Q: What does r2SCAN meta-GGA give for gallium at the magnesium position (Ga_{Mg}) in magnesium monoxide (MgO) (charge -1, atom: Mg with 6 O at 1.95 to 2.12 Å, 4.3 Å from the defect)?
A: The ground-state Bader charge of Mg is 1.66 e and the Mg Bader charge variation ΔQ with respect to the perfect lattice is -0.01 e.

Q: What does PBEsol on r2SCAN+rVV10 geometries give for an unsupported (010) nanosheet comprising 4 cationic layers of orthorhombic Pca21-HfO2 (polar axis ∥ c, surface O-to-F exchange (2 F per O) at a coverage of 2 exchanged O per 26 Å² on each face) (remark: not checked against measurements)?
A: The energy of the parent bulk crystal relative to the bulk monoclinic (P21/c) phase is 60.0 meV per cation.

Q: What does ωB97M-V//ωB97X-D3(BJ) give for H⁻ formation from gaseous CH4 by electron-induced ion-pair dissociation, leaving CH3⁺ (remark: not checked against measurements)?
A: The thermochemical threshold Eth(0 K) is 13.43 eV.

Task: estimate the ωB97M-V//ωB97X-D3(BJ) result for the gas-phase dissociative ionization e⁻ + WH2F3 → WH2F2⁺ + F + 2 e⁻ (remark: not checked against measurements).
Answer: thermochemical threshold Eth(0 K) 13.02 eV

Task: estimate the r2SCAN meta-GGA result for Si_Hf–V_Hf defect complex in orthorhombic hafnium monosilicide (HfSi) in Pnma, #62 (remark: this method missed its lab check on diffusion in compounds; a lower path may exist).
Answer: migration barrier along the a axis 3.89 eV, sum of defect formation energy and migration barrier along a, stoichiometric crystal at 300 °C 9.36 eV, migration barrier along b 2.81 eV, activation energy for diffusion along b (formation + migration), stoichiometric crystal at 300 °C 8.29 eV, diffusion barrier along [010] with the lowest metastable state along the pathway as the energy zero 2.73 eV and Em along c 3.05 eV

Task: estimate the scalar-relativistic PBE0 result for an isolated pair of neutral Ar and Cs atoms (lowest electronic state found, head-on collision, by centre-of-mass energy) (remark: not checked against measurements).
Answer: minimum approach distance at an energy of 1 eV 2.641 angstrom, minimum approach distance at an energy of 3 eV 2.306 angstrom, minimum approach distance at an energy of 10 eV 1.923 angstrom, minimum approach distance at an energy of 30 eV 1.561 angstrom, minimum approach distance at an energy of 100 eV 1.186 angstrom and minimum approach distance at an energy of 300 eV 0.875 angstrom

Q: What does ωB97M(2)//PBE0-D3(BJ) give for the gas-phase reaction Si(OH)4 → Si(OH)3 + OH (remark: not checked against measurements)?
A: The bond dissociation enthalpy (BDE) at 298 K is 575.4 kJ mol⁻¹.

Task: estimate the r2SCAN+rVV10 result for Cr-doped rocksalt AlN with 4.17% of the cation sites substituted (zero external stress, random alloy modelled by one Al46Cr2N48 SQS) (remark: this method missed its lab check).
Answer: E − Ewz 218.9 meV per formula unit

Q: What does RPBE ΔSCF on r2SCAN+rVV10 geometries give for a C atom (in C2H5S; bonded to 3 H and C) of reacted EtSH (split into C2H5S (on Si) and H (on Si)) on clean NiSi(010) surface (indexed in Pnma with b as the shortest axis) (adsorbate coverage of 0.89 per nm²) (remark: its lab check passed, but had no case like this; the thin slab distorts; the surface is metastable, as it has a lower form; other products may be lower)?
A: The C 1s XPS peak position on a Fermi-referenced binding-energy scale calibrated with one measured line is 285.18 eV.

Task: estimate the PBEsol on r2SCAN+rVV10 geometries result for the Ba2ZrO4 member of the Ruddlesden-Popper homologous series (pseudomorphic (001) layer, in-plane strain εxx = εyy = +2%, P42/ncm, indexed on the ideal RP cell with b ≥ a) (remark: not checked against measurements).
Answer: ⟨Z*aa⟩ of Ba 2.50 e, mean Born effective charge Z*bb of Ba 2.50 e, mean Ba Born charge Z* parallel to the c axis 3.05 e, ⟨Z*aa⟩ of Zr 5.78 e, mean Born effective charge Z*bb of Zr 5.78 e and mean Zr Born charge Z* parallel to the c axis 5.32 e

Q: What does rev-vdW-DF2 give for CO adsorbed on O-precovered Rh(111) with 9.9 O atoms per nm² (simulation cell of 1.01 nm² in the surface plane) (remark: the layer rearranges into a higher form than its reference, and a lower one may exist; the search may have missed a lower arrangement of the layer)?
A: The nearest-neighbour C_ads–Rh_surf distance is 1.86 angstrom and the d(C–O) in the adsorbate is 1.15 angstrom.

Q: What does RPBE give for interfacial P in the Ru(0001)/β-Si3N4(0001) coincidence-lattice supercell (area per solute 1.58 nm², supercell with 25:3 surface cells, rotation angle 30°, in-plane strains in Si3N4 of 2.6% and 2.6%) (remark: the same calculation in r2SCAN missed its lab check; an idealized interface, with no sites tried inside the Si3N4)?
A: The Rice-Wang strengthening energy per solute atom (positive = strengthening, negative = embrittling), solute remaining on the Ru surface is -0.60 eV.

Task: estimate the rev-vdW-DF2 result for SiHI(ads) → SiH(ads) + I(ads) on Si-terminated RhSi(011) (MnP type, axes b < a < c) (remark: not checked against measurements).
Answer: reaction energy with each species adsorbed separately 0.03 eV

Q: What does r2SCAN meta-GGA give for an unsupported 1.12-nm-thick nanosheet with (111) faces, made of cubic AlIr in Pm-3m, #221 (13 atomic layers, Al-terminated on both sides, T = 300 K, transport along [10-1], projected onto atomic spheres)?
A: The proportion of the total ballistic conductance G_bal in atomic plane 7 from the top (a plane of aluminum) is 1.0 %.

Q: What does r2SCAN on r2SCAN+rVV10 geometries give for a surface Ge atom (bonded to 3 Ge, and to C of the adsorbate; 0.5 Å below the adsorbate-free surface's top heavy atom) beside intact adsorbed acetylacetone (enol) on clean Ge(100)-p(2×2) with buckled dimers (adsorbate coverage of 0.78 per nm²)?
A: The ground-state Bader charge of Ge is 0.32 e and the final-state Bader charge of Ge, including the core-hole charge is -0.02 e.

Task: estimate the RPBE on r2SCAN geometries result for V substituting for Ag at an intrinsic stacking fault (ISF) on (111) in cubic metallic silver (Ag) in Fm-3m, #225 (remark: not checked against measurements).
Answer: segregation energy at the site closest to the fault plane (negative = bound) 0.017 eV and segregation energy at the lowest-energy site near the fault (negative = bound) 0.001 eV

Task: estimate the PBEsol ΔSCF on r2SCAN+rVV10 geometries result for a surface Al atom (bonded to 6 Ru, and to 2 O of the adsorbate; 0.2 Å above the adsorbate-free surface's top heavy atom) beside reacted O2 (split into 2 × O (on Al and Ru)) on bare RuAl(110) surface (adsorbate coverage of 1.00 per nm²) (remark: its lab check passed, but had no case like this; other products may be lower).
Answer: ΔEB(Al 2p3/2) relative to the substrate line 0.77 eV

Task: estimate the ωB97M-V//ωB97X-D3(BJ) result for gaseous RhF3 (name: rhodium trifluoride).
Answer: Rh 4d contribution to the orbital from which the electron is removed in vertical ionisation 76 %, F 2p contribution to the orbital from which the electron is removed in vertical ionisation 13 %, Rh 5s contribution to the orbital from which the electron is removed in vertical ionisation 9 % and r.m.s. radius of the orbital that loses an electron on vertical ionisation 1.1 angstrom

Task: estimate the r2SCAN meta-GGA result for Na_{i} diffusion in m-zirconium(IV) oxide (path: the lowest for long-range travel within one plane, charge +1) (remark: a rival form or path lies close; not checked against measurements).
Answer: lowest eigenvalue of the saddle-point elastic dipole tensor relative to the orientation-averaged ground state (positive for lattice expansion) -3.3 eV, second-largest eigenvalue of the migration dipole tensor P_sad − ⟨Pgs⟩, ground state averaged over its orientations, positive sign for dilation 12.3 eV and largest principal value of the saddle-point elastic dipole tensor relative to the orientationally averaged ground-state dipole tensor (positive for lattice expansion) 17.1 eV

Task: estimate the LAK on r2SCAN geometries result for an O atom (neighbours Ga at 1.83 Å (which has 4 O), Ga at 1.84 Å (4 O), Ga at 1.90 Å (3 O); 2.99 Å from the defect) at an O vacancy holding one H (charge 0; as H on metal; the missing O was bonded to 4 Ga; nearest metals Ga at 1.6 Å, Ga at 2.0 Å, Ga at 2.2 Å, Ga at 2.2 Å and Ga at 3.3 Å) in amorphous Ga2O3 (remark: not checked against measurements; a learned potential made the glass; it may ionize in a larger cell; this form is never the stable one in HSE06).
Answer: ¹⁷O Fermi contact term -106 MHz, oxygen-17 principal hyperfine parameter A of smallest magnitude -97.0 MHz, intermediate-magnitude principal value of the ¹⁷O hyperfine tensor -97.0 MHz and ¹⁷O HFC tensor principal value of greatest magnitude -123 MHz

Q: What does r2SCAN+rVV10 give for tetrakis(dimethylamido)hafnium adsorbed on a full inhibitor layer of pyridine (bound by pyridine → C5H4N* + ½ H2; 4.7 per nm²) on bare Cu(111) slab (lateral cell area: 1.48 nm²) (remark: not checked against measurements)?
A: The adsorption energy for molecular (undissociated) adsorption, negative if favourable is -0.65 eV.

Task: estimate the r2SCAN+rVV10 result for Pca2₁ Hf0.5Zr0.5O2 with 6.25% La on cation sites, compensated by vacancies on 1.56% of O sites (Hf15Zr15La2O63 SQS (one configuration), (111) film strained biaxially by -3%, collective polarization reversal with role reversal of polar and spacer layers).
Answer: mean anion displacement relative to the cations 0.515 angstrom and path-averaged Z* per anion -1.97 e

Task: estimate the transition-state theory on r2SCAN+rVV10 result for an isolated W adatom on Al(111) (remark: this method missed its lab check on barriers; the search for paths was incomplete; a lower route may have been missed; functionals disagree on its spin; the prefactor is assumed, and may be tenfold off).
Answer: per-path rate constant for adatom exchange with a surface atom at 25 °C 9.8e+08 s⁻¹, per-path rate constant for adatom exchange with a surface atom at 100 °C 7.1e+09 s⁻¹, per-path rate constant for adatom exchange with a surface atom at 250 °C 7.4e+10 s⁻¹ and per-path rate constant for adatom exchange with a surface atom at 400 °C 2.9e+11 s⁻¹

Task: estimate the ωB97M-V//ωB97X-D3(BJ) result for the AlH2⁺ + SiH3⁻ channel in the electron-impact ion-pair dissociation of gas-phase AlH2(SiH3) (remark: not checked against measurements).
Answer: thermochemical threshold Eth(0 K) 8.53 eV